Q: What does r2SCAN give for the (213) surface plane of Zr7Na2N10 in P2_1/m, monoclinic?
A: The surface energy per unit area is 1.24 J/m^2.

Task: estimate the r2SCAN result for the (11-23) surface plane of palmierite-type strontium orthovanadate.
Answer: surface energy per unit area 0.77 J/m^2